First-principles data

MgIn2SnO6 (space group R3), at 300 K by r²SCAN -> frequency below which heat is carried in 100 nm grains (50%) 81 cm-1, frequency below which heat is carried in 100 nm grains (90%) 163 cm-1
chalcopyrite magnesium silicon arsenide, Si 2p, reference: silicon, in space group 227 by r²SCAN -> binding energy from the valence band top 99.74 eV, binding energy shift 0.95 eV, initial state part of the shift 0.90 eV, screening part of the shift 0.05 eV
Ca₃Sn₂O₇ (space group Cmc2₁, no. 36), holes in the valence band by r2SCAN+SOC (remark: The holes are so heavy that they may hop rather than move in bands, which the calculation assumes) -> Seebeck coefficient at 300 K (doping 1e+18 per cm³) 789 μV/K, Seebeck coefficient at 300 K (doping 1e+19 per cm³) 590 μV/K, Seebeck coefficient at 300 K (doping 1e+20 per cm³) 392 μV/K, Seebeck coefficient at 300 K (doping 1e+21 per cm³) 197 μV/K
copper(II) orthoarsenate (Cu₃(AsO₄)₂) (space group P-1, no. 2) by r²SCAN -> isochoric specific heat at 298 K 0.509 J/(g K)
ScAl₃C₃ (space group P6₃/mmc, no. 194) by HSE06+SOC -> undoped carriers of each sign (600 K) 3.7e+16 per cm³, undoped carriers of each sign (900 K) 7.9e+17 per cm³
NiTi₂O₅ (space group C2/c, no. 15), 600 K by r2SCAN+U -> frequency below which heat is carried in 100 nm grains (50%) 101 cm-1, frequency below which heat is carried in 100 nm grains (90%) 311 cm-1
magnesium titanium trioxide (MgTiO₃) (space group P-1, no. 2), 300 K by r²SCAN -> frequency below which heat is carried (50%) 70 cm-1, frequency below which heat is carried (90%) 201 cm-1
Mo₃B (space group Cmcm, no. 63) by r²SCAN -> plasma energy (a) 3.9 eV, plasma energy (b) 4.2 eV, plasma energy (c) 5.0 eV
Y₂ScAlO₆ (space group P2₁/c, no. 14), n-type conduction by r2SCAN+SOC -> highest power factor over relaxation time (300 K) 5.0 ×10¹⁰ W/(m K² s), highest power factor over relaxation time (600 K) 11 ×10¹⁰ W/(m K² s), highest power factor over relaxation time (900 K) 15 ×10¹⁰ W/(m K² s)
TmMgGa (space group P-62m, no. 189) by r2SCAN+SOC (remark: The undoped crystal's own electrons and holes change the coefficient by 10 μV/K or more up to 10²⁰ per cm³ at 300 K, up to 10²¹ at 600 K and up to 10²¹ at 900 K, and the second set's often at heavier doping and lower temperature too. Those values, of which some even have their sign reversed, hang on the overlap, and on giving electrons and holes the same relaxation time. r2SCAN can close a real gap. In the DFT code and without spin-orbit coupling, HSE06 gives these bands no gap) -> undoped Seebeck coefficient with scattering by density of states (300 K) 9 μV/K, undoped Seebeck coefficient with scattering by density of states (600 K) 11 μV/K, undoped Seebeck coefficient with scattering by density of states (900 K) 8 μV/K
YSc(BO₃)₂ (space group R-3, no. 148) by r²SCAN -> strongest infrared line 1217 cm-1, strongest infrared line's intensity 5725 km/mol, total infrared intensity 10154 km/mol, highest polar longitudinal frequency 1380 cm-1
BaGa₄O₇ (space group Pmn2₁, no. 31), n-type conduction by HSE06+SOC -> Seebeck coefficient at 300 K (doping 1e+18 per cm³) -362 μV/K, Seebeck coefficient at 300 K (doping 1e+19 per cm³) -176 μV/K, Seebeck coefficient at 300 K (doping 1e+20 per cm³) -51 μV/K
C15 YNi₂ by r²SCAN -> vibrational free energy (50 K) 29 meV/atom, vibrational free energy (100 K) 26 meV/atom, vibrational free energy (200 K) 7 meV/atom, vibrational free energy (298 K) -22 meV/atom, vibrational free energy (600 K) -156 meV/atom, vibrational free energy (1000 K) -394 meV/atom
melilite-type Ba₂MgGe₂O₇, holes in the valence band by r2SCAN+SOC (remark: The holes are so heavy that they may hop rather than move in bands, which the calculation assumes) -> Seebeck coefficient at 600 K (doping 1e+18 per cm³) 842 μV/K, Seebeck coefficient at 600 K (doping 1e+19 per cm³) 643 μV/K, Seebeck coefficient at 600 K (doping 1e+20 per cm³) 445 μV/K, Seebeck coefficient at 600 K (doping 1e+21 per cm³) 246 μV/K
SrCaFe(PO4)2 (space group P-1), at 300 K by r2SCAN+U -> lattice thermal conductivity (a) 2.1 W/(m K), lattice thermal conductivity (b) 2.0 W/(m K), lattice thermal conductivity (c) 1.9 W/(m K)
indium orthoniobate (InNbO₄) (space group C2/m, no. 12), 600 K by r²SCAN -> median free path (heat carriers) 13 nm, median speed (heat carriers) 2.9 km/s, median lifetime (heat carriers) 3.4 ps
lanthanum dimolybdate (La₂Mo₂O₉) (space group P1, no. 1) by r²SCAN -> largest shear thickness coupling k2 6.4 %, largest clamped film e31f 1.06 C/m², largest harvesting figure 5.6 GPa
Ca₃Ta₂O₈ (space group I4₁/a, no. 88), 600 K by r²SCAN -> lattice thermal conductivity (a) 1.5 W/(m K), lattice thermal conductivity (b) 1.5 W/(m K), lattice thermal conductivity (c) 1.6 W/(m K)
Sr₂ZnSbN (space group P2₁/m, no. 11) by r²SCAN -> Frohlich binding (hole) 26 meV, Frohlich binding (electron) 37 meV
SbP₃O₉ (space group Cc, no. 9), holes in the valence band by HSE06+SOC (remark: The holes are so heavy that they may hop rather than move in bands, which the calculation assumes) -> Seebeck coefficient at 900 K (doping 1e+18 per cm³) 790 μV/K, Seebeck coefficient at 900 K (doping 1e+19 per cm³) 592 μV/K, Seebeck coefficient at 900 K (doping 1e+20 per cm³) 392 μV/K, Seebeck coefficient at 900 K (doping 1e+21 per cm³) 188 μV/K
K₂PtTe₂ (space group Immm, no. 71) by r2SCAN+rVV10 -> formation energy -0.93 eV/atom
tetragonal yttrium digermanate by r²SCAN -> isochoric specific heat at 298 K 0.470 J/(g K)
AgSnO(PO4) (space group C2/c) by r²SCAN -> mean on site force constant (Ag) 81 N/m, mean on site force constant (Sn) 423 N/m, mean on site force constant (P) 937 N/m, mean on site force constant (O) 309 N/m
Ag4HfTe4 (space group I-42m) by r2SCAN+rVV10 (remark: without LO-TO splitting) -> highest zone-center phonon 189 cm-1